First-principles data

NaMnOF [P3m1]; r2SCAN+U; net spin moment: 0.00 Bohr magnetons per atom
La2MgFeO6 [P21/c]; PBE; net spin moment: 0.20 Bohr magnetons per atom
TaNbC2 [R-3m]; PBE; net spin moment: 0.00 Bohr magnetons per atom
TmNiIn [P-62m]; r2SCAN (remark: 4f moments left out); net spin moment: 0.00 Bohr magnetons per atom
UB9 [R-3m]; PBE; net spin moment: 0.00 Bohr magnetons per atom
Li4TeCl2 [I41/a]; PBE; net spin moment: 0.00 Bohr magnetons per atom
Mn2Ge [P63/mmc]; r2SCAN; net spin moment: 0.00 Bohr magnetons per atom
Sr2ZrNbO6 [P21/c]; PBEsol; net spin moment: 0.00 Bohr magnetons per atom
LiNiRuF6 [P312]; r2SCAN+rVV10; net spin moment: 0.33 Bohr magnetons per atom
LuIr2Si [R-3m]; PBE; net spin moment: 0.00 Bohr magnetons per atom
LiCa2IO6 [R-3]; PBE; net spin moment: 0.00 Bohr magnetons per atom
KSc(CO3)2 [R-3]; HSE06; net spin moment: 0.00 Bohr magnetons per atom
Ca4Ga3 [P4/nmm]; r2SCAN; net spin moment: 0.13 Bohr magnetons per atom
MgVF6 [P-1]; r2SCAN+U (remark: the magnetic order is undecided); net spin moment: 0.12 Bohr magnetons per atom
TlSbTe2 (thallium antimony telluride) [R-3m]; r2SCAN+rVV10; net spin moment: 0.00 Bohr magnetons per atom
Co3Au5Ga4 [P4/mmm]; r2SCAN; net spin moment: 0.08 Bohr magnetons per atom
Ga5O6 [C2/m]; r2SCAN; net spin moment: 0.00 Bohr magnetons per atom
W2Mo3S10 [Cm]; r2SCAN+rVV10; net spin moment: 0.00 Bohr magnetons per atom
BaAgO2 [P4/mmm]; r2SCAN; net spin moment: 0.00 Bohr magnetons per atom
Nb6RhGa [Pm-3]; PBE; net spin moment: 0.00 Bohr magnetons per atom
BPO4 (boron phosphate) [C2221]; PBE0; net spin moment: 0.00 Bohr magnetons per atom
Na6(C2)(CN2)2 [C2/m]; r2SCAN; net spin moment: 0.00 Bohr magnetons per atom
MgCN2 (magnesium cyanamide) [R-3m]; HSE06; net spin moment: 0.00 Bohr magnetons per atom
K2Pb2TeSe2 [C2/c]; PBEsol; net spin moment: 0.00 Bohr magnetons per atom